| compound | space group | theory | result |
|---|---|---|---|
| tetragonal Ta₄RePt₂ | #139 | PBEsol | heat of formation -0.47 eV/atom |
| monoclinic Nd₂Be₂O₅ | #15 | r²SCAN | self-trapped hole (STH) binding energy 0.89 eV; self-trapped hole level depth 2.46 eV |